First-principles data

[r2SCAN on HSE06 geometries] ordered Hf₀.₅Zr₀.₅O₂ (Pc, no. 7), silicon at the hafnium position adjacent to silicon at the hafnium position (Si_Hf–Si_Hf), polar orthorhombic phase, Hf and Zr in alternate (001) planes, charge -1, spin 1/2, about C1 symmetry, nucleus: Zr with 8 O at 2.15 to 2.62 Å, with the most spin (remark: hardly checked against measurements for such a metal; this charge is never the stable one; the orbital term is left out, and may be large; the isotropic part lacks core polarization; in a test radical the isotropic part was over 25% off the all-electron value): Zr-91 spin-dipolar hyperfine constant A_dip (A∥ = A_iso + 2A_dip) = -17.3 MHz
[r2SCAN on HSE06 geometries] m-zirconium oxide, lanthanum at the zirconium position adjacent to silicon at the zirconium position (La_Zr–Si_Zr), charge 0, spin 1/2, about C1 symmetry, nucleus: Zr with 7 O at 2.03 to 2.24 Å, 2.22 Å from the atom with the most spin (remark: a lower, rearranged state exists; the isotropic part lacks core polarization; in a test radical the isotropic part was over 25% off the all-electron value): Zr-91 spin-dipolar hyperfine constant A_dip (A∥ = A_iso + 2A_dip) = 0.50 MHz